Computed values

A surface Hf atom (bonded to 7 O, and to O of the adsorbate; 3.3 Å below the adsorbate-free surface's top heavy atom) beside reacted MeSO3H (split into CH3O3S (on Hf) and H (on O)) on amorphous HfO2 with 6.7 OH per nm² (coverage 0.84 per nm²) was studied in HSE06 ΔSCF on r²SCAN+rVV10 geometries (remark: its lab check passed, but had no case like this; one small patch, and a learned potential made the glass; its calibration, in a metal, may not carry over; other products may be lower; less sure for a transition metal in a compound), where its Hf 4f7/2 binding energy (referenced to the vacuum level of the adsorbate-free surface, calibrated to one measured line) equals 20.92 eV.